When NbTa2 [I4/mmm] is calculated with PBEsol+DMFT, the computed band gap is 0.00 eV. We ran DFT (r2SCAN) on AgCuCdSiS4 [I-4] and found that its lowest optical phonon at the zone centre (negative if imaginary) is 45.72 cm⁻¹, its mean lattice thermal conductivity at 300 K is 1.623 W/(m K), its lattice thermal conductivity across the c axis at 300 K is 1.750 W/(m K), its lattice thermal conductivity along the c axis at 300 K is 1.369 W/(m K) and its mean lattice thermal conductivity at 300 K with a single isotope of each element is 1.629 W/(m K). We ran DFT-PBEsol on SiSn [P63mc] (remark: doubtful) and found that its mean lattice thermal conductivity at 300 K is 60.74 W/(m K), its lattice thermal conductivity across the c axis at 300 K is 64.19 W/(m K), its lattice thermal conductivity along the c axis at 300 K is 53.86 W/(m K) and its mean lattice thermal conductivity at 300 K with a single isotope of each element is 70.95 W/(m K). When Ga2AlP2Bi [Imm2] is calculated with DFT (r2SCAN), the volume is 23.6 Å³ per atom. When Mo6W4TiZr [C2/m] (constrained to the ZrTiV4Mo6 lattice) is calculated with DFT (r2SCAN), the density of states within about 0.4 eV of the Fermi level is 0.567 states/eV per atom. When K2CdTe2 [Ibam] is calculated with PBEsol+D3(BJ) (remark: doubtful: it includes the strain energy of another functional's geometry), the formation energy is -0.78 eV per atom. We ran DFT (LDA) on NaIrTe2 [P63/mmc] (-1.5% biaxial strain in the (0001) plane) and found that its computed smallest direct gap is 0.641 eV. When TaZr2S5Se [P3m1] is calculated with r²SCAN+D3(BJ), the bulk modulus is 44 GPa.